Simulation summary

homogeneous gas-phase silylation step Ti(CH3)Cl3 + SiHCl3 → Ti(SiCl3)(CH3)Cl2 + HCl
functional: transition-state theory with Eckart tunneling on PBE0-D3(BJ)//ωB97X-D3(BJ)
remark: not checked against measurements
log₁₀ of the second-order rate constant (cm³ molecule⁻¹ s⁻¹) in the infinite-pressure limit at 100 °C: -39.4
log₁₀ of the second-order rate constant (cm³ molecule⁻¹ s⁻¹) in the infinite-pressure limit at 200 °C: -34.3
log₁₀ of the second-order rate constant (cm³ molecule⁻¹ s⁻¹) in the infinite-pressure limit at 300 °C: -30.9
log₁₀ of the second-order rate constant (cm³ molecule⁻¹ s⁻¹) in the infinite-pressure limit at 400 °C: -28.5